Simulation summary

| compound | symmetry | case | theory | volume [Å³/atom] |
|---|---|---|---|---|
| CoPd5 | P-62m | +1.5% biaxial strain in the (10-10) plane | GGA-PBEsol | 14.3 |
| Nb2Fe | I4/mcm | - | MACE-MPA-0 (machine-learned potential) | 15.8 |
| CsSiS3 | P-1 | -1.5% uniaxial strain along [100] | r²SCAN | 28.3 |
| Ba2Sc2O5 | P4/mmm | at 3 GPa | HSE | 15.2 |
| Zr2InN MAX phase | - | -0.75% uniaxial strain along [0001] | BEEF-vdW | 17.7 |
| tetragonal CsNaPdH2 | No. 107 | +1.5% biaxial strain in the (001) plane | MACE-MPA-0 (machine-learned potential) | 23.3 |
| MgPbHg2S4 | I-42m | - | r²SCAN | 27.1 |
| tetragonal TaPd2Al | No. 123 | - | MS0 | 14.8 |
| rhombohedral CsRb2InCl6 | No. 146 | - | B3PW91 | 37.7 |
| rhombohedral AlTe (aluminium monotelluride) | No. 160 | at 2 GPa | r²SCAN+rVV10 | 29.3 |
| InAl5P6 | C222 | - | PET-OMAD-S (machine-learned potential) | 21.2 |
| trigonal MnNi2O6 | No. 162 | - | rVV10 | 10.2 |